ZrPdSb (#129) by DFT-r2SCAN → ΔEf -0.8 eV atom⁻¹
zircon-type terbium orthovanadate by DFT-r2SCAN → ΔEf -3.3 eV atom⁻¹
chalcopyrite copper aluminum selenide by DFT-r2SCAN → calculated electronic band gap 1.5 eV [experiment: band gap 2.67 eV (chalcopyrite, 298 K)]
orthorhombic distrontium germanide (#62) by r2SCAN+rVV10 → crystallographic density Dx 4.14 g/cm^3, ΔE vs. competing phases -63 meV atom⁻¹, cohesive energy per atom 3.31 eV atom⁻¹
bowieite (dirhodium trisulfide) by DFT-r2SCAN → relative coherence contribution to the lattice thermal conductivity at 300 K (BTE, r2SCAN) 1 %, κph anisotropy ratio (max/min, 300 K, r2SCAN-BTE) 1.35, 300 K lattice thermal conductivity (LTC) in the lowest-κ direction from r2SCAN Boltzmann transport calculations 17.70 W m⁻¹ K⁻¹, mean relative spectral width of the phonon modes at 300 K from Boltzmann transport theory at the r²SCAN level 0.4 %, largest principal value of the r2SCAN BTE lattice thermal conductivity tensor at 300 K 23.94 W m⁻¹ K⁻¹, r2SCAN BTE mean free path Λ50 at 50% thermal conductivity accumulation at 300 K 110.2 nm
PbInI5 (I-4) by r2SCAN+rVV10 → volume 43 Å3/atom
BaPdSi3 (I4mm) by r2SCAN with the coupling to phonons → r2SCAN Sommerfeld coefficient 6.68 mJ/(mol K²)
LiTcN₂ (#194) by DFT-r2SCAN → crystallographic density Dx 6.12 g/cm^3, ΔE vs. competing phases -172 meV atom⁻¹, cohesive energy per atom 4.94 eV atom⁻¹
KBa2Ge2Cl (Cmmm), wavelength: 633, thickness: 10 by DFT-r2SCAN → minimum principal-axis plasma energy ħω_p,min 0.53 eV, optical reflectivity at a wavelength of 633 nm 35 %, −ε1/ε2 at 633 nm 0.00, lightness index L* 62, a* value 4, b* color value (+ yellow, − blue) -6
HfO(C₄O₄) (#83) by r2SCAN+rVV10 → wavenumber of the softest optical phonon 79 cm^-1, max. Gamma-point phonon frequency (incl. LO/TO splitting) 1878 cm^-1, total width of the hyperbolic bands 511 cm^-1, lowest IR-active phonon frequency 79 cm^-1
RbBiF₄ (#11) by rev-vdW-DF2 → crystallographic density Dx 5.20 g/cm^3, ΔE vs. competing phases 27 meV atom⁻¹ [experiment: RbBiF4 (Fm-3m): density 6.3 g/cm³]
In₂TaMoS₄ (#187) by DFT-r2SCAN → flat-surface solar absorptance 52 %, −ε1/ε2 at 633 nm 0.00, optical reflectivity at a wavelength of 633 nm 36 %, T_vis (daylight, 10 nm thick film) 42 %
rock-salt scandium monophosphide (#225) by PBEsol, quasi-harmonic to first order → direction-averaged linear CTE at 300 K from PBEsol 9.3 ppm/K, PBEsol mean coefficient of linear thermal expansion (CLTE) between 300 and 1000 K 10.2 ppm/K, PBEsol Grüneisen parameter γ at 300 K 1.41, PBEsol temperature derivative of pressure at constant volume at 300 K 2.84 MPa/K
Ti2CuAl (P4/mmm) by DFT-HSE06 → ΔEf -0.3 eV atom⁻¹
ThHgSbP (#156) by DD-r2SCANH with spin-orbit coupling → calculated electronic band gap 0.8 eV
SrPr₄Pt₅ (#63) by BEEF-vdW → ΔEf -1.1 eV atom⁻¹